First-principles data

r²SCAN+rVV10 gives a normal Zn-O bond near the amorphous SiO2/amorphous InGaZnO4 interface (model 2) (0.1 Å into the amorphous SiO2 from interface 1, total charge 0, reaction: Zn-O + H2 → Zn-H + H-O) (remark: one path at one site in one model; may include a change elsewhere in the stack; not checked against measurements) a forward barrier of 1.46 eV, a reverse barrier of 1.29 eV and a reaction energy (final less initial state) of 0.17 eV.
r2SCAN gives an O vacancy near the o-Hf0.5Zr0.5O2(100)/a-SiO2 interface (0.3 Å into the orthorhombic Hf0.5Zr0.5O2 from interface 2, total charge +1, reaction: H in the O vacancy → the vacancy + H on a nearby anion) (remark: one path at one site in one model; not checked against measurements) a forward barrier of 2.21 eV, a reverse barrier of 1.12 eV and a reaction energy (final less initial state) of 1.09 eV.